First-principles data

At the rev-vdW-DF2 level, a 2D sheet of monoclinic PbCdBr$_4$ [P2/m] (1L nanosheet) shows a VBM depth below vacuum of 6.9 eV. According to DFT (PBE), the (0001) surface of β-Si3N4 [P63/m] (4.4 Å film) has a VBM depth below vacuum of 5.9 eV. According to r2SCAN meta-GGA, the (100) surface of Mg2Cd2HgTeSe4 [C2] (4.8 Å film) has a VBM depth below vacuum of 5.9 eV. According to PBE+D3(BJ), a 2D sheet of trigonal ordered GaTe$_{0.5}$Se$_{0.5}$ [P$\bar{3}$m1] (2L) has a VBM depth below vacuum of 5.4 eV. According to DFT (PBE), the (11$\bar{2}$0) face of trigonal MgCdZn$_2$S$_4$ [P3m1] (slab thickness = 9.8 Å) has a VBM depth below vacuum of 6.0 eV. According to HSE06@PBE, a (11$\bar{2}$0)-oriented slab of ordered Ba$_{0.5}$Sr$_{0.5}$O (film thickness ~8 Å, {110}-oriented with respect to the parent cubic axes, Ca in place of the outermost Ba) has a VBM depth below vacuum of 4.6 eV. In the lab, AlN (P63mc) shows an ionisation energy of 9.5 eV (air-exposed epitaxial film, unchanged after sputter and anneal, synchrotron ARUPS). According to DFT (PBEsol), the (11-20) surface of layered hexagonal AlN [P63/mmc] (13.2 Å film) has a VBM depth below vacuum of 4.6 eV. According to r2SCAN+rVV10, a 2D sheet of orthorhombic AgBiOCl$_2$ [Cmcm] (1L nanosheet) has a VBM depth below vacuum of 5.0 eV. According to DFT-LDA, the (11-20) surface of CdZnS2 [R3m] (3.9 Å film) has a VBM depth below vacuum of 6.3 eV. At the r2SCAN meta-GGA level, the (001) face of cotunnite-type lead(II) fluoride (slab thickness = 7.6 Å) shows a VBM depth below vacuum of 6.7 eV. When CdTe (F-43m) is measured, the ionisation energy is 5.9 eV (sum of gap and electron affinity). At the DFT (PBEsol) level, the (10$\bar{1}$0) face of wurtzite cadmium telluride [P6$_3$mc] (slab thickness = 11.9 Å) shows a VBM depth below vacuum of 5.3 eV. According to DFT (PBEsol), the (001) surface of KH [Fm-3m] (16.8 Å film) has a VBM depth below vacuum of 3.8 eV. According to DFT (PBE), the (010) face of monoclinic Y$_2$ScInN$_4$ [C2/m] (slab thickness = 6.7 Å) has a VBM depth below vacuum of 3.4 eV. At the rev-vdW-DF2 level, a 2D sheet of trigonal MoSeTe [P$\bar{3}$m1] (1L nanosheet) (remark: doubtful) shows a VBM depth below vacuum of 5.0 eV. At the DFT-LDA level, the (001) surface of ZrOS [P213] (5.7 Å film) shows a VBM depth below vacuum of 5.8 eV. According to DFT (PBE), the (11$\bar{2}$0) face of rhombohedral ordered Sn$_{0.5}$Ge$_{0.5}$ [R$\bar{3}$m] (film thickness: 4.4 Å, termination: H) has a VBM depth below vacuum of 5.0 eV. At the r2SCAN meta-GGA level, a (110)-oriented slab of InAs (indium(III) arsenide) (~9 Å thick, outermost As replaced by Sb) shows a VBM depth below vacuum of 4.6 eV. At the HSE03 level, the (100) face of tetragonal ZrO$_2$ (zirconium dioxide) [P4$_2$/nmc] (slab thickness = 5.4 Å) shows a VBM depth below vacuum of 5.7 eV. According to PBE+D3(BJ), a sheet of InGaSSe [R3m] (3 layers) (remark: doubtful) has a VBM depth below vacuum of 4.9 eV. At the r2SCAN meta-GGA level, the (010) face of orthorhombic ordered Hf$_{0.5}$Zr$_{0.5}$O$_2$ [Pmmn] (slab thickness = 7.2 Å) shows a VBM depth below vacuum of 6.3 eV. At the PW91 level, a (11$\bar{2}$0)-oriented slab of ordered Sc$_{0.5}$Al$_{0.5}$N (around 9 Å thick, {110} surface in the parent cubic setting) shows a VBM depth below vacuum of 3.7 eV. At the DFT (PBEsol) level, the (001) face of K2NiF4-type Ba$_2$ZrO$_4$ (slab thickness = 13.4 Å) shows a VBM depth below vacuum of 3.9 eV. At the PBE+D3(BJ) level, the (11$\bar{2}$0) face of rhombohedral BeCdSSe [R3m] (slab thickness = 5.8 Å) shows a VBM depth below vacuum of 6.0 eV. When ZnS (phase not stated) is measured, the ionisation energy is 7.5 eV (photothreshold). At the HSE06 hybrid DFT level, the (10$\bar{1}$0) face of wurtzite zinc sulphide (slab thickness = 13.0 Å) shows a VBM depth below vacuum of 6.6 eV.